{"compound": "Nb3B2", "space_group": "P4/mbm", "system": "dilute limit of Zr doping", "method": "r2SCAN", "solution energy of Zr on the Nb site [eV]": 0.28, "enthalpy of solution of Zr substituting for Nb at the solubility limit [eV]": 0.31, "Zr_Nb defect relaxation volume ΔV_rel [Å³]": 3.4}